Calculated properties

| Compound | Symmetry | Method | Remark | Electron effective mass m* [m_e] |
|---|---|---|---|---|
| Zn4SSe2Te | Pmm2, #25 | PBEsol | - | 0.10 |
| Mg4S2SeTe | P4mm, #99 | HSE06 | - | 0.32 |
| K2CsI2Br | Immm, #71 | r²SCAN | - | 0.37 |
| Cd3Zn2STe4 | Cm, #8 | PBEsol+D3(BJ) | - | 0.06 |
| CaMg2AsBi | P3m1, #156 | r²SCAN | doubtful | 0.13 |
| ordered Mg0.125Cd0.875S | P3m1, #156 | PBEsol | - | 0.14 |
| Sn4PN7 | R3, #146 | PBEsol | - | 0.39 |
| ScAsO4 | P2/c, #13 | vdW-DF | - | 0.82 |
| Mg2HgZn2S5 | R3m | AM05 | - | 0.19 |
| HgZn4Se4Te | Imm2, #44 | AM05 | - | 0.05 |
| Zn2HfTiN4 | P2/m, #10 | PBEsol | - | 0.70 |
| Mg2HgCd3S3Te3 | P31m | vdW-DF-C09 | - | 0.10 |
| ZnBiS2Cl | C2/m, #12 | HSE06 | doubtful | 0.40 |
| NaLiCs2S2 | C2/m, #12 | HSE06 | - | 0.33 |
| ordered Mg0.5Hg0.5S | I-42d, #122 | r²SCAN | - | 0.21 |
| Al2SnSe | I-42d, #122 | r2SCAN+D3(BJ) | - | 0.36 |